r²SCAN+rVV10 run on ordered CdTe0.75Se0.25 (space group No. 25) finished: density = 5.74 g/cm³, energy above competing phases = 8 meV/atom, cohesive energy = 2.50 eV/atom
r2SCAN run on Y5GeS4 (space group No. 87) finished: density = 4.86 g/cm³, energy above competing phases = 1 meV/atom, cohesive energy = 5.71 eV/atom, states at Fermi level = 0.34 per eV per atom
HSEsol run on Pt3Bi2S2 (space group I213) finished: density = 12.07 g/cm³, energy above competing phases = 79 meV/atom
r²SCAN+rVV10 run on BaGeTeO6 (space group No. 188) finished: density = 5.52 g/cm³, energy above competing phases = -55 meV/atom, cohesive energy = 4.90 eV/atom
r2SCAN run on Hf4GaC2 (space group No. 194) finished: density = 11.80 g/cm³, energy above competing phases = 74 meV/atom, cohesive energy = 7.06 eV/atom, states at Fermi level = 0.30 per eV per atom
r2SCAN run on Fe5Al6 (space group I4/mmm) finished: density = 5.40 g/cm³, energy above competing phases = 53 meV/atom, cohesive energy = 4.28 eV/atom, states at Fermi level = 0.36 per eV per atom
r2SCAN run on Na5Gd4Si4O16F (space group No. 82) finished: density = 5.06 g/cm³, energy above competing phases = -6 meV/atom, cohesive energy = 6.04 eV/atom
r²SCAN+U run on SrCu2O3 (space group No. 65) finished: density = 5.50 g/cm³, energy above competing phases = 10 meV/atom